1. amorphous In-Zn-O with In:Zn = 5:1, O atom (bonded to 3 In and 1 Zn; 2.61 Å from the defect) at an O vacancy holding one H (charge +1; as H on metal; the missing O was bonded to 4 In; nearest metals In at 2.2 Å, In at 2.3 Å, In at 2.5 Å, In at 2.7 Å and Zn at 2.9 Å): LAK on r²SCAN geometries (remark: such values missed their lab check; a learned potential made the glass) ¹⁷O C_Q -1.30 MHz
2. clean Pt(111), reaction MoCl5 → MoCl4* + Cl* at a full inhibitor layer of (dimethylamino)trimethylsilane (bound by SiMe3(NMe2) → SiC5H14N* + ½ H2; 1.8 per nm²), 10 Pa gas pressure, 1.67 nm² cell: transition-state theory on optB88-vdW//r²SCAN+rVV10 (remark: not checked against measurements; an unconfirmed saddle; its electronic state is in doubt; the inhibitors move aside, over an unknown barrier; with estimated vibrations) Arrhenius activation energy referenced to the adsorbed state at 400 °C 0.26 eV, base-10 logarithm of the unimolecular rate constant from the adsorbed state in s⁻¹ at 400 °C 11.2, log10 of the back-reaction rate constant in s⁻¹ at 400 °C 10.5, log10(forward TOF / s⁻¹) at 400 °C, without the back reaction 4.1